DFT results

[PET-OMat-S (machine-learned potential)] W2MoNi [#225]: elastic stiffness constant C11 = 202.2 GPa, elastic stiffness constant C12 = 251.1 GPa, elastic stiffness constant C44 = 128.2 GPa
[DD-r2SCANH] Ge2H6O2S [#63], -0.75% uniaxial strain along [010]: calculated electronic band gap = 5.87 eV
[hybrid DFT (HSE06)] Al6N5As [#146], +1% biaxial strain in the (0001) plane, other dimensions held: electron band mass = 0.25 m0
[DFT (r2SCAN)] Li5Si [#189]: density of states N(E) averaged over approximately EF ± 0.2 eV = 0.280 states/eV per atom
[HSE06+BSE] SbGaF6 [#148]: binding energy E_bind of the lowest momentum-direct exciton = 0.977 eV, optical gap (lowest bright exciton) = 4.497 eV, n at 589 nm including e–h interaction = 1.761
[DFT (r2SCAN)] Rb2CaMgBi2 [#115]: formation energy = -0.75 eV atom⁻¹
[rVV10] C6H6 [Pbca], +0.75% biaxial strain in the (010) plane: hole effective mass mh* harmonically averaged over directions = 2.368 m0, elastic strain energy = 0.025 meV/atom, average in-plane normal stress (+ tensile, − compressive) = 0.099 GPa
[HSE06+D3(BJ)] TiMo3S6Te2 [P3m1], on the lattice of ZrMo3S6Te2: density of states N(E) averaged over approximately EF ± 0.4 eV = 0.151 states/eV per atom
[RPA@r2SCAN] Ta2CrOs [P4/mmm]: formation energy = -0.30 eV atom⁻¹
[DFT (r2SCAN)] ordered Li2PdGa0.5Al0.5 [#187]: ρ_calc = 4.428 g/cm3, mean nearest-neighbour distance = 2.543 angstrom, lattice parameter a = 4.315 angstrom, lattice constant c = 7.845 angstrom, Li-site bond length averaged over the 11 nearest neighbours = 2.779 angstrom
[TM] MnPtPdNi5 [#123]: atomic volume = 12.0 Å3/atom
[DFT (PBEsol)] NbWMo4 [Cmmm]: Debye temperature from elastic constants = 428.9 K